compound	case	functional	remark	Fermi contact term for ⁶⁹Ga [MHz]	axial hyperfine coupling constant b of ⁶⁹Ga (with A∥ = a + 2b) [MHz]
wurtzite gallium(III) nitride	Si substitutional on N, charge 0, spin 1/2, about C1 symmetry, nucleus: Ga with 3 N at 1.93 to 1.96 Å and 1 Si at 2.23 Å, 2.23 Å from the atom with the most spin	PBEsol on HSE06 geometries	the isotropic part lacks core polarization	27.2	14.4